Calculated properties

Na3AuF4 (space group P-3m1, No. 164) was studied in a fit to the RPA's screening (on r2SCAN's bands), where its reciprocal screening length equals 1.27 Å⁻¹.
AgGaGeSe4 (space group I-4, No. 82) was studied in a fit to the RPA's screening (on r2SCAN's bands), where its reciprocal screening length equals 1.20 Å⁻¹.
Within a fit to the RPA's screening (on r2SCAN's bands), CsAgH2 (space group R-3c) is found to have a reciprocal screening length of 1.15 Å⁻¹.
Within a fit to the RPA's screening (on r2SCAN's bands), CsAg3S2 (space group C2/m) is found to have a reciprocal screening length of 1.28 Å⁻¹.
vacancy-ordered double perovskite Cs2TeI6 was studied in a fit to the RPA's screening (on r2SCAN's bands), where its reciprocal screening length equals 1.10 Å⁻¹.
Within a fit to the RPA's screening (on r2SCAN's bands), MgH(BH4) (space group I212121, No. 24) is found to have a reciprocal screening length of 1.15 Å⁻¹.
RbInSe2 (space group I4/mcm, No. 140) was studied in a fit to the RPA's screening (on r2SCAN's bands), where its reciprocal screening length equals 1.19 Å⁻¹.
La2GeI2 (space group R-3m, No. 166) was studied in a fit to the RPA's screening (on r2SCAN's bands), where its reciprocal screening length equals 1.13 Å⁻¹.
Within a fit to the RPA's screening (on r2SCAN's bands), NaAsS2 (space group P21/c) is found to have a reciprocal screening length of 1.17 Å⁻¹.
Within a fit to the RPA's screening (on r2SCAN's bands), K2Ge2O5 (space group R3, No. 146) is found to have a reciprocal screening length of 1.36 Å⁻¹.
NaCaY2F9 (space group P63, No. 173) was studied in a fit to the RPA's screening (on r2SCAN's bands), where its reciprocal screening length equals 1.48 Å⁻¹.
Within a fit to the RPA's screening (on r2SCAN's bands), Cs2TeO3 (space group P31m, No. 157) is found to have a reciprocal screening length of 1.28 Å⁻¹.
Within a fit to the RPA's screening (on r2SCAN's bands), CsCl-type RbBr (space group Pm-3m, No. 221) is found to have a reciprocal screening length of 1.23 Å⁻¹.
CdBe4Te5 (space group I-4, No. 82) was studied in a fit to the RPA's screening (on r2SCAN's bands), where its reciprocal screening length equals 1.20 Å⁻¹.
Within a fit to the RPA's screening (on r2SCAN's bands), CuSe2Br (space group P21/c, No. 14) is found to have a reciprocal screening length of 1.19 Å⁻¹.
zincite (ZnO) was studied in a fit to the RPA's screening (on r2SCAN's bands), where its reciprocal screening length equals 1.39 Å⁻¹.